Simulation summary

With ωB97M-V//r2SCAN+rVV10, we obtain for the reaction C2H6ClOSi* + H* → C2H7ClOSi at a full inhibitor layer of dichlorodimethylsilane (bound by SiMe2Cl2 + H* → SiC2H6Cl* + HCl; 2.8 per nm²) on amorphous SiO2 with 4.1 OH per nm² (1.45 nm² cell) (remark: r2SCAN+rVV10 missed its lab check on layers' densities and losses; one patch of a glass that a learned potential made; the slab has a lower form) a ΔE‡ of 1.95 eV, a ΔE_rxn to the adsorbed products of 1.83 eV, a ΔE_rxn (separated products) of 2.55 eV and an energy of desorption of the volatile product of 0.72 eV.